MgCaCl4 [P2/m] by PBE+D3 -> computed smallest direct gap 4.930 eV
WSeTe [P-3m1], two-dimensional (2D) nanosheet, 1-layer-thick film by rev-vdW-DF2 -> computed smallest direct gap 1.411 eV